Computed values

| Compound | Space group | Method | net magnetization [μ_B/atom] | observed |
|---|---|---|---|---|
| RbFeZnP2 | No. 119 | r²SCAN | 0.00 | - |
| Cs2NiMnF6 | R-3m | r²SCAN | 0.50 | saturation moment per atom = 0.24 μB (12R) |